Simulation summary

amorphous oxide with a metal composition of In:Ga:Zn = 2:1:3, Zn atom (bonded to 4 O and 1 H; to 5 O without the defect; 1.76 Å from the defect) at an O vacancy holding one H (charge +1; as H on metal; the missing O was bonded to 1 In, 1 Ga and 2 Zn; nearest metals Zn at 1.8 Å, Zn at 1.9 Å, In at 2.2 Å, Ga at 2.3 Å and Zn at 3.4 Å) / DFT-r2SCAN (remark: such values missed their lab check; a learned potential made the glass) / ⁶⁷Zn C_Q: -15.0 MHz / quadrupole asymmetry parameter η: 0.88